[B3LYP-D4/C-PCM] the second transition state in the aqueous cleavage of the Ge-Si bond of GeH2(SiH3)-SiH3 (a cluster model of SiGe) by water, 6 further explicit waters, in pure water, direct path with no adduct; at this point: 2 H transfers: d(Ge–Si) for the bond to the leaving group = 4.246 Å, imaginary frequency (absolute value) = 694 cm⁻¹